- m-ZrO2, F_i–Ti_Zr: PBE0 (remark: Ti_Zr–F_i can rearrange into a lower defect) trap level E_t − E_v (−2/−1) 4.25 eV
- pyrochlore In2Ge2O7: DFT-r2SCAN enthalpy of formation -1.84 eV per atom
- Mg2HgZnSe4 [I-42m, No. 121], point defect Va_Se, at the allowed chemical potentials that minimize its formation energy: r2SCAN+rVV10 with HSE06 band edges (remark: further charges may be stable) formation energy with the Fermi level at midgap 2.06 eV
- Ge2TeSe [Pm], N on Se's site: DFT-HSE06 trap level E_t − E_v (−1/0) 0.00 eV, trap depth E_c − E_t (−1/0) 0.20 eV
- BiSnSbO6 [P-31c, No. 163], point defect Va_Bi, at the allowed chemical potentials that minimize its formation energy: r2SCAN with HSE06 band edges formation energy with the Fermi level at midgap 2.98 eV
- ordered W0.25Mo0.75Se2 [P-6m2, No. 187], point defect Va_W^{0}, W-rich regime: r2SCAN+rVV10 E_form 5.44 eV
- GeSeS [Fdd2, No. 43], random alloy: r2SCAN+rVV10 enthalpy of formation -0.34 eV per atom
- PtSnSe [Pca21], P on Se's site, in the growth that favours it most: r2SCAN with HSE06 band edges formation energy with the Fermi level at midgap 0.88 eV
- Ba2InSbO6 [Fm-3m], (100) surface, ending in O over 2 Ba, from the bulk band edges: DFT-r2SCAN EA 2.49 eV
- alpha-quartz GeO2 [P3_121, No. 152], Y_Ge–Al_Ge: DFT-HSE06 (remark: Al_Ge–Y_Ge can rearrange into a lower defect; Y_Ge can rearrange into a lower defect) pair binding energy for Fermi energy at mid-gap (isolated defects minus complex) -0.46 eV, pair binding energy for Fermi energy at the conduction band edge (isolated defects minus complex) -0.84 eV, pair binding energy for neutral pair from neutral constituents (isolated defects minus complex) 1.81 eV
- Hg2P3Cl(100) slab [C2/c, No. 15], top layer Hg, then P, from the bulk band edges: DFT-HSE06 ionisation energy 5.78 eV
- V3Mo3Sb2 [R32, No. 155]: DFT-r2SCAN cell volume per atom 15.6 Å³/atom
- wurtzite AlN [P6_3mc, No. 186], Zn_Al–C_N: DFT-HSE06 (remark: C_N–Zn_Al(+4) can rearrange into a lower defect; C_N–Zn_Al(+4) may not be converged; C_N(+5) may not be converged) pair binding energy for Fermi energy at the valence band edge (isolated defects minus complex) 3.45 eV
- chalcopyrite AgGaS2, point defect Va_Ag: DFT-HSE06 trap level E_t − E_v (−1/0) 0.11 eV, trap depth E_c − E_t (−1/0) 2.17 eV
- HfNAt [Pmmn, No. 59]: r2SCAN+rVV10 convex hull distance ΔE_hull 0.0 meV/atom, D_calc 9.00 g/cm³, formation energy with SOC -1.474 eV per atom
- In0.35Ga0.65TaO4 [P2/c, No. 13], random alloy: DFT-HSE06 bandgap calculated with spin–orbit coupling (SOC) 5.23 eV, calculated E_g (direct) 5.53 eV, calculated band-gap bowing 0.14 eV